Computed values

| crystal | space group | case | functional | remark | result |
|---|---|---|---|---|---|
| alpha-quartz SiO₂ | #154 | interstitial iron (Feᵢ), charge +2, spin 2, about C1 symmetry, nucleus: O with 2 Si at 1.66 to 1.67 Å and 1 Fe at 2.25 Å, 2.25 Å from the atom with the most spin | DD-PBE0 on HSE06 geometries | the sign means little, as η is near 1 | quadrupole coupling eQVzz/h of ¹⁷O -4.74 MHz |
| monoclinic HfO₂ | - | nickel at the hafnium position (Ni_Hf), charge +2, spin 1, about C1 symmetry, nucleus: O with 3 Hf at 2.02 to 2.18 Å, 2.76 Å from the atom with the most spin | HSE | a lower, rearranged state exists; the sign means little, as η is near 1 | quadrupole coupling eQVzz/h of ¹⁷O 1.29 MHz; field-gradient asymmetry η 0.93 |
| InGaZnO₄ | #10 | hydrogen–vacancy defect pair (Hᵢ–v_Zn), Ga and Zn ordered in rows, charge 0, spin 1/2, about C1 symmetry, nucleus: O with 2 Ga at 1.86 to 2.11 Å and 2 Zn at 2.03 Å, 2.69 Å from the atom with the most spin | r²SCAN on HSE06 geometries | this charge is never the stable one | quadrupole coupling eQVzz/h of ¹⁷O -2.60 MHz; net spin on the atom (in its Voronoi cell) 0.040 electrons |
| corundum (Al₂O₃) | - | iron at the aluminum position (Fe_Al), charge +2, spin 3/2, about C3 symmetry, nucleus: O with 4 Al at 1.84 to 2.00 Å, 3.48 Å from the atom with the most spin, mean of 3 alike | r²SCAN on HSE06 geometries | - | quadrupole coupling eQVzz/h of ¹⁷O 2.03 MHz; net spin on the atom (in its Voronoi cell) 0.012 electrons |